low-density a-InGaZnO₄ model with ρ = 4.75 g·cm⁻³, O atom (bonded to 2 In and 1 Zn at 1.90 to 2.14 Å), pristine structure from quench run 1; HSE06 on r²SCAN geometries (remark: such values missed their lab check; a learned potential made the glass); ¹⁷O quadrupolar coupling constant C_Q 5.09 MHz